Computed values

[DFT-r2SCAN] monoclinic KGdPdO3 [#12]: elastic stiffness C46 = 3.5 GPa